DFT results

calcium indate (P6̄) by HSE06 => V/N 12.7 A^3/atom
Ag3SeF2 (Immm) by r2SCAN+rVV10 => rigidity modulus 9 GPa, Young's modulus of elasticity 25 GPa
CuAu-ordered GaAlAs₂ by HSEsol => computed minimum direct band gap 1.93 eV, computed Eg^SOC 1.72 eV, D_calc 4.57 g/cm³, energy relative to competing phases 4 meV per atom
Ca₁₂AgV₇O₃₂ (P1) by r²SCAN => V/N 13.1 A^3/atom